Calculated properties

Formula & Space group & Functional & Result \\
\hline
Ba2B10O17 & P-1 & DFT (r2SCAN) & polaron effective mass m*_p (electron) 1.4 m0 \\
GeAs2 (germanium diarsenide) & Pbam & r2SCAN+rVV10 and r2SCAN & polaron effective mass m*_p (electron) 0.18 m0 \\
WV2O8 & Cm & DFT (r2SCAN) & polaron effective mass m*_p (electron) 4.5 m0 \\
RhLaTeO6 & P-31c & DFT (r2SCAN) & polaron effective mass m*_p (electron) 14 m0; Fröhlich polaron coupling constant for holes 8.00 \\
La2Ti2O5Se2 & C2/m & DFT (r2SCAN) & polaron effective mass m*_p (electron) 2.2 m0 \\
KNdTe4 & P4/nbm & r2SCAN+rVV10 and r2SCAN & polaron effective mass m*_p (electron) 0.55 m0 \\
orpiment (arsenic(III) sulfide) & P2_1/c & r2SCAN+rVV10 and r2SCAN & polaron effective mass m*_p (electron) 1.5 m0 \\
Ca4Ta2O9 & P21/c & DFT (r2SCAN) & polaron effective mass m*_p (electron) 3.1 m0 \\
antiperovskite Sr3GeO & Pnma & r2SCAN+rVV10 and r2SCAN & polaron effective mass m*_p (electron) 0.22 m0; polaron-renormalized hole effective mass 0.27 m0 \\
Na2Pt(OH)6 (sodium hexahydroxyplatinate) & P-3 & r2SCAN+rVV10 and r2SCAN & polaron effective mass m*_p (electron) 3.6 m0; polaron-renormalized hole effective mass 14 m0 \\
half-Heusler NiErSb & - & DFT (r2SCAN) & polaron effective mass m*_p (electron) 0.71 m0 \\
ZrCa2Se4 & Pbam & r2SCAN+rVV10 and r2SCAN & polaron effective mass m*_p (electron) 1.3 m0; polaron-renormalized hole effective mass 1.1 m0 \\
C24H20BCs & I-42m & r2SCAN+rVV10 and r2SCAN & polaron effective mass m*_p (electron) 3.0 m0 \\
ordered Zr0.5Ti0.5O2 & P2/c & DFT (r2SCAN) & polaron effective mass m*_p (electron) 6.7 m0; polaron-renormalized hole effective mass 4.8 m0 \\
AlLa3O6 & Cmc2_1 & DFT (r2SCAN) & polaron effective mass m*_p (electron) 6.7 m0 \\
ZrOSe & P2_13 & DFT (r2SCAN) & polaron effective mass m*_p (electron) 1.3 m0 \\
CuNbO3 & C2/m & DFT (r2SCAN) & polaron effective mass m*_p (electron) 11 m0 \\
ordered Sr0.5Ca0.5TiGeO5 & P2_1 & DFT (r2SCAN) & polaron effective mass m*_p (electron) 3.5 m0 \\
pyrochlore calcium pyrotantalate & - & DFT (r2SCAN) & polaron effective mass m*_p (electron) 1.5 m0; polaron-renormalized hole effective mass 8.4 m0 \\
La2Hf2O5Te2 & I4/mmm & r2SCAN+rVV10 and r2SCAN & polaron effective mass m*_p (electron) 0.76 m0 \\
calcite-type aluminum orthoborate & - & DFT (r2SCAN) & polaron effective mass m*_p (electron) 1.8 m0 \\
δ-zinc dicyanoaurate & C2/c & DFT (r2SCAN) & polaron effective mass m*_p (electron) 2.0 m0 \\
TeSe3O9 & Cc & DFT (r2SCAN) & polaron effective mass m*_p (electron) 12 m0 \\
Ca4LaO(BO3)3 (lanthanum calcium oxyborate) & Cm & DFT (r2SCAN) & polaron effective mass m*_p (electron) 2.1 m0 \\